Computed values

| crystal | space group | system | functional | remark | result |
|---|---|---|---|---|---|
| CH₃N(CH)CH₂/Mo(110) | - | - | RPBE//rev-vdW-DF2 | the same calculation in rev-vdW-DF2 missed its lab check | E_form (ref. CH₄(g), NH₃(g), H₂(g)) 3.60 eV |
| CH₂N adsorbed on the Al-terminated RuAl(100) surface | - | - | optB88-vdW//rev-vdW-DF2 | the same calculation in rev-vdW-DF2 missed its lab check | E_form (ref. CH₄(g), NH₃(g), H₂(g)) 0.99 eV |
| SiHCl/Ru(0001) | - | - | RPBE//rev-vdW-DF2 | the same calculation in rev-vdW-DF2 missed its lab check; some starts fell apart, so it may be short-lived | E_form (ref. SiH₄(g), HCl(g), H₂(g)) -2.26 eV |
| Al(N(CH3)2)Cl adsorbed on Al/Ni-terminated NiAl(110) | - | - | rev-vdW-DF2 | this method missed its lab check | formation energy relative to Al(s), CH₄(g), NH₃(g), HCl(g) and H₂(g) -1.36 eV |
| Ir(C2H4)2Cp adsorbed on Ir(211) | - | - | optB88-vdW//rev-vdW-DF2 | the same calculation in rev-vdW-DF2 missed its lab check; some starts fell apart, so it may be short-lived | formation energy (against Ir(C2H4)2Cp(g)) -3.51 eV; formation energy referenced to solid Ir and gas-phase CH₄ and H₂ 7.24 eV |
| cubic Rh | Fm3̄m | V_{Rh} | r2SCAN | this method missed its lab check on diffusion in compounds, but not in pure metals | formation energy E_f 1.80 eV |
| CH₃CH₂CH₂ adsorbed on the Si-terminated NbSi₂(101̄2) surface | - | - | RPBE//rev-vdW-DF2 | the same calculation in rev-vdW-DF2 missed its lab check | formation energy (reference species: CH₄(g), H₂(g)) 2.01 eV |
| oxygen interstitial (O_i) in low-density amorphous InGaZnO₄, density 4.75 g/cc | - | at a site where it rests at charge 0 as a peroxide ion, with O bonded to Ga at 1.94 Å, Zn at 2.21 Å, and O bonded to Ga at 2.05 Å, In at 2.21 Å, Fermi level at the conduction band minimum, against ½O2 | HSE06 (relaxed in HSE06) | a learned potential made the glass; not checked against measurements, and a related check on crystals missed; one site in one model; includes a lasting rearrangement of the glass | formation energy in charge state -1 -0.44 eV; formation energy in charge state -2 -1.89 eV |
| one added water molecule (whole or as two hydroxyls) in amorphous In-Ga oxide (In:Ga = 1:5) | - | at a site beside a void where it rests at charge 0 as two hydroxyls, with O bonded to Ga at 1.96 Å, Ga at 2.25 Å, In at 2.31 Å, and O bonded to Ga at 1.91 Å, Ga at 1.96 Å, Fermi level at the conduction band minimum, against water vapour | r2SCAN | a learned potential made the glass; not checked against measurements, and a related check on crystals missed; without dispersion; one site in one model | formation energy in charge state 0 -0.67 eV |
| O vacancy in the interfacial region of orthorhombic Hf₀.₅Zr₀.₅O₂(100) on amorphous SiO₂ | - | 1.8 Å into the orthorhombic Hf0.5Zr0.5O2 from interface 1, at a site bonded to 2 Hf + 1 Zr, Fermi level at the VBM of orthorhombic Hf0.5Zr0.5O2, against O2 molecules | HSE06 | one site in one model; the defect moves or rebonds away from this site; not checked against measurements | defect formation energy in charge state +2 -3.50 eV |
| Ru(dmbd)(CO) adsorbed on Ru/Si-terminated CsCl-type RuSi(110) | - | dmbd: 2,3-dimethylbutadiene | RPBE//rev-vdW-DF2 | the same calculation in rev-vdW-DF2 missed its lab check | formation energy w.r.t. Ru(s) + CH₄(g) + H₂O(g) + H₂(g) 7.92 eV |
| Ti(CH3CH(CH3)OH)(CH3CH(CH3)O)2N adsorbed on N/Ti-terminated TiN(100) | - | - | rev-vdW-DF2 | this method missed its lab check | formation energy relative to Ti(s), CH₄(g), H₂O(g), NH₃(g) and H₂(g) 1.00 eV |
| Rh(CH3C(O)CHC(CH2)O)(CO)2 adsorbed on Si-terminated MnP-type RhSi(011) (axes b < a < c) | - | - | rev-vdW-DF2 | this method missed its lab check | formation energy w.r.t. Rh(s) + CH₄(g) + H₂O(g) + H₂(g) 6.98 eV |
| SiCl₃* on Ni/Si-terminated NiSi(111) | - | - | RPBE//rev-vdW-DF2 | the same calculation in rev-vdW-DF2 missed its lab check | E_form (ref. HCl(g), SiH₄(g), H₂(g)) -2.54 eV |
| substitutional N on the O site in amorphous In-Zn-O (In:Zn = 5:1) | - | at an O site originally bonded to Zn at 1.86 Å, Zn at 1.98 Å, In at 2.04 Å, Fermi level at the conduction band minimum, against ½N2 and ½O2 | DD-PBE0 | a learned potential made the glass; not checked against measurements, and a related check on crystals missed; one site in one model | formation energy in charge state +1 5.03 eV; formation energy in charge state -1 4.49 eV |
| Al(C2H5)(acac) adsorbed on Al/Co-terminated CoAl(110) | - | acac: acetylacetonate | optB88-vdW//rev-vdW-DF2 | the same calculation in rev-vdW-DF2 missed its lab check; the program warned about an electronic state | formation energy w.r.t. Al(s) + CH₄(g) + H₂O(g) + H₂(g) 2.47 eV |